{"compound": "La7Sb", "space_group": "Fm-3m", "method": "r2SCAN meta-GGA", "atomic volume [Å^3/atom]": 33.3}